Simulation summary

compound & space group & functional & remark & result \\
\hline
Tb2SnS5 & #55 & r2SCAN + SOC & The undoped crystal's own electrons and holes change the coefficient by 10 μV/K or more up to 10¹⁹ per cm³ at 600 K and up to 10²⁰ at 900 K, and the second set's often at heavier doping and lower temperature too. Those values, of which some even have their sign reversed, hang on the gap, and on giving electrons and holes the same relaxation time. r2SCAN usually makes a gap too narrow. In the DFT code and without spin-orbit coupling, HSE06 gives these bands a gap of 0.93 eV & undoped conductivity over relaxation time (c, 300 K) 0.00031 ×10¹⁸ per Ω m s; undoped conductivity over relaxation time (c, 600 K) 0.086 ×10¹⁸ per Ω m s; undoped conductivity over relaxation time (c, 900 K) 0.74 ×10¹⁸ per Ω m s \\
Bi2Sn2Se5 & #164 & HSE06 + SOC & - & undoped conductivity over relaxation time (a, 300 K) 0.12 ×10¹⁸ per Ω m s; undoped conductivity over relaxation time (a, 600 K) 1.4 ×10¹⁸ per Ω m s; undoped conductivity over relaxation time (a, 900 K) 4.0 ×10¹⁸ per Ω m s; undoped conductivity over relaxation time (c, 300 K) 0.10 ×10¹⁸ per Ω m s; undoped conductivity over relaxation time (c, 600 K) 0.91 ×10¹⁸ per Ω m s; undoped conductivity over relaxation time (c, 900 K) 2.1 ×10¹⁸ per Ω m s \\